| Crystal | Space group | System | Theory | Density of states within about 0.4 eV of the Fermi level [states/eV per atom] | Spin polarisation near the Fermi level [%] | Net spin moment of the cell [μB] | Largest spin moment on one atom [μB] |
|---|---|---|---|---|---|---|---|
| TaFe | Pm-3m | Nb substituting for Ta, 1 in 16 | TM | 0.772 | 61.43 | 15.02 | 1.242 |